DFT results

[HSE06 on r2SCAN geometries] amorphous InGaZnO₄ quenched at 3 K/ps, O atom (bonded to 3 In and 1 Ga; 2.85 Å from the defect) at an O vacancy (charge 0; the missing O was bonded to 2 In, 1 Ga and 1 Zn; nearest metals Zn at 1.5 Å, In at 1.9 Å, Ga at 2.1 Å, In at 3.0 Å and Ga at 3.6 Å) (remark: such values missed their lab check; a learned potential made the glass; includes a lasting rearrangement of the glass): electric quadrupole coupling constant C_Q of the O-17 nucleus = 2.38 MHz
[r²SCAN] amorphous 1:3:2 indium-gallium-zinc oxide, O atom (bonded to 2 In and 2 Ga; 3.91 Å from the defect) at an O vacancy holding one H (charge -1; as H on metal; the missing O was bonded to 1 In, 1 Ga and 1 Zn; nearest metals Zn at 1.5 Å, Ga at 1.6 Å, In at 2.4 Å, Ga at 3.1 Å and Zn at 3.3 Å) (remark: such values missed their lab check; a learned potential made the glass; the structure isn't a minimum in HSE06; metals trap two of the electrons, and in HSE06 such forms are almost never as stable as charge +1): electric quadrupole coupling constant C_Q of the O-17 nucleus = 3.69 MHz, η_Q = 0.79
[r2SCAN with semicore states] amorphous 2:1:1 indium-gallium-zinc oxide, O atom (bonded to 3 In and 1 Zn at 2.04 to 2.16 Å), no defects, quench #2 (remark: such values missed their lab check; a learned potential made the glass): electric quadrupole coupling constant C_Q of the O-17 nucleus = -3.34 MHz
[HSE06 on r2SCAN geometries] amorphous In-Ga-Zn oxide (In:Ga:Zn = 1:1:2), O atom (bonded to 1 In and 2 Zn; 2.78 Å from the defect) at interstitial H (charge -1; as H on metal; nearest metals In at 1.8 Å, In at 1.9 Å, Zn at 2.2 Å, Zn at 2.9 Å and Zn at 3.2 Å) (remark: such values missed their lab check; a learned potential made the glass; usually not the lowest form at this charge; includes a lasting rearrangement of the glass; the sign means little, as η is near 1): electric quadrupole coupling constant C_Q of the O-17 nucleus = -3.40 MHz
[HSE06 on r2SCAN geometries] a-InGaO (In:Ga = 1:1), O atom (bonded to 2 In and 1 Ga at 1.87 to 2.09 Å), no defects, quench #3 (remark: such values missed their lab check; a learned potential made the glass): electric quadrupole coupling constant C_Q of the O-17 nucleus = 3.35 MHz